Within GGA-PBEsol, LaN3O6 (R3m) (-2.4% biaxial strain in the (0001) plane) is found to have a theoretical min. direct gap of 2.276 eV.